Simulation summary

| formula | space group | system | functional | remark | result |
|---|---|---|---|---|---|
| CaGd3N4 | Pm-3m | - | r²SCAN | - | formation enthalpy -1.5 eV atom⁻¹ |
| CsCuPd₃Se₄ | #156 | (101̄2) facet | r2SCAN+rVV10 | may be polar | γ_surf 0.4 J/m² |
| Dy₃Si₄Sr | #59 | - | r2SCAN+rVV10 | 4f moments left out | magnetic moment 0.0 μB/atom |
| Ca₂CuGa₂P₃ | #187 | - | DD-r2SCANH with spin-orbit coupling | - | bandgap difference (lowest direct − fundamental, DD-r2SCANH) 0.50 eV |
| Co₁₆Ni₁₇Tm₁₅ | #216 | V_Ni[0], Ni-rich | r²SCAN | - | formation energy 0.0 eV |
| ordered inverse spinel In₂MgO₄ | #91 | (001) facet | r²SCAN | may be polar | γ_surf 1.9 J/m² |
| PbMo3O6(PO4)2 | P21/m | - | r2SCAN+U | - | energy to create one oxygen vacancy on a crystal facet 3.32 eV |
| BaS₈Ta₁₂ | #5 | - | r²SCAN | - | atomic volume 20 Å3/atom |